1. gas-phase dissociative ionization e⁻ + Mo(CO)2(PMe3) → Mo(CO)2 + PMe3⁺ + 2 e⁻: ωB97M-V//ωB97X-D3(BJ) (remark: not checked against measurements; a ground state's spin is unsure) E$_{th}$ (thermochemical, 0 K) 10.08 eV
2. fluorite-type CoSi2 in Fm-3m: optB88-vdW//rev-vdW-DF2 in VASP ΔH$_{f}$ -0.36 eV per atom; vs expt.: formation enthalpy -102.9 kJ/mol
3. PhSH adsorbed on Co(0001), with a full layer of H in fcc hollows, coverage 1.19 per nm², intact: r2SCAN+rVV10 E$_{def}$,surf 0.01 eV, adsorbate deformation energy 0.00 eV, interaction term of the adsorption energy, with adsorbate and surface in their deformed geometries -0.68 eV, ΔE$_{c}$,nl on adsorption (nonlocal dispersion term) -0.50 eV
4. wurtzite AlN with Si on 18.8% of the cation sites and compensating vacancies on 6.25% of the cation sites, stress-free, one quasi-random Al36Si9N48 cell: r2SCAN+rVV10 (remark: not checked against measurements) cell length a 3.075 angstrom, lattice parameter c 4.941 angstrom